Simulation summary

r2SCAN ΔSCF on r2SCAN+rVV10 geometries predicts that a surface Al atom (bonded to 3 N, and to Cl of the adsorbate; 0.1 Å below the adsorbate-free surface's top heavy atom) beside intact adsorbed Cl2 on bare AlN(10-10) surface (surface coverage 1.08 nm⁻²) (remark: its lab check passed, but had no case like this; its calibration, in a metal, may not carry over; at best metastable, as a reacted form is lower) has an Al 2p3/2 BE (vs. E_vac of the adsorbate-free surface, one-point calibration to experiment) of 78.37 eV.